DFT results

hexagonal LaZn3N3 (space group P6_3/m, hexagonal) by HSE => average volume per atom 15 Å^3/atom
triclinic Na2BaSiO4 (space group P-1, triclinic) by r²SCAN => average volume per atom 15 Å^3/atom